At the r2SCAN molecular dynamics level, the recoil ejection of HfCl from the surface of rearranged form of bare monoclinic HfO2(001), then modified (O replaced by 2 Cl: 2.8 per nm²) (kick along the outward normal to the group HfCl as a whole with ligands that it shared with its neighbours, which has 5 Hf-O, 1 Hf-Cl and 1 Cl-Hf bonds to the surface and whose Hf lies 3.62 Å below the highest atom, 1.06 nm² cell at 0 K) (remark: not checked against measurements) shows an estimated outward kinetic energy of the ejected HfClO₂ after a recoil of 25.31 eV of 2.58 eV and an estimated outward kinetic energy of the ejected HfClO₂ after a recoil of 29.68 eV of 7.19 eV.